Simulation summary

[MEAM (force field)] MnFe3Co (Imm2), (010) surface, 7.0 Å film: surface energy = 2.17 J/m2
[HSE06 hybrid DFT] intermetallic MgSc2Au4In (R-3m), (11-20)-oriented surface, 9.4 Å film (remark: doubtful: it includes the strain energy of another functional's geometry): surface energy = 1.09 J/m2
[DFT (PBEsol)] intermetallic CoPd3 (I4/mmm), (100)-oriented surface, 7.6 Å film: surface energy = 2.06 J/m2
[mBEEF] potassium thallium oxide (KTlO2) (R-3m), (11-20)-oriented surface, 3.4 Å film (remark: doubtful: it includes the strain energy of another functional's geometry): surface energy = 0.40 J/m2
[PET-OMAD-S (machine-learned potential)] calcium copper silicide (CaCu2Si) (P63/mmc), (10-10)-oriented surface, 10.5 Å film: surface energy = 1.42 J/m2
[HSE06 hybrid DFT] rock-salt AsIn (Fm-3m), (110)-oriented surface, 16.0 Å film (remark: doubtful: it includes the strain energy of another functional's geometry): surface energy = 0.57 J/m2; vs expt.: AsIn (F-43m): surface energy 0.43 J/m² (single crystal, (110) face, indentation)
[HISS] zirconium gold germanide (Zr2AuGe2) (P4/mbm), (100)-oriented surface, 3.4 Å film (remark: doubtful: it includes the strain energy of another functional's geometry): surface energy = 1.59 J/m2
[r2SCAN+rVV10] AsHf2NiP (P63/mmc), (10-10)-oriented surface, 13.0 Å film (remark: doubtful: it includes the strain energy of another functional's geometry): surface energy = 2.15 J/m2
[PET-OMAD-S (machine-learned potential)] barium ruthenium zinc phosphide (BaRuZnP) (P4/nmm), (100)-oriented surface, 4.0 Å film: surface energy = 0.98 J/m2
[DFT (PBEsol)] Ge3La2O2Sc4 (I4/mmm), (101)-oriented surface, 12.6 Å film: surface energy = 1.26 J/m2
[r2SCAN+rVV10] tantalum chromium gallium carbide (TaCrGaC) (P-3m1), (11-20)-oriented surface, 7.5 Å film (remark: doubtful: it includes the strain energy of another functional's geometry): surface energy = 2.53 J/m2
[r2SCAN meta-GGA] intermetallic Mg2RuIn (P63/mmc), (0001)-oriented surface, 8.3 Å film: surface energy = 0.97 J/m2